{"compound": "B₆Be₅Ga₄S₂₀", "space_group": "I4̄", "method": "HSEsol", "E_form [eV atom⁻¹]": -0.78}